| Crystal | System | Method | Manganese solute magnetic moment [μB] |
|---|---|---|---|
| substitutional Mn on the Al site at the Σ5(210)[001] symmetric tilt grain boundary of CsCl-type RuAl | 2.51 solute atoms per nm² | DFT-LDA | 2.34 |
| Mn solute at the fcc Cu Σ3 (112)[11̄0] STGB | substituting for Cu, 1.6 solute atoms per nm² | DFT (PBEsol) | 3.63 |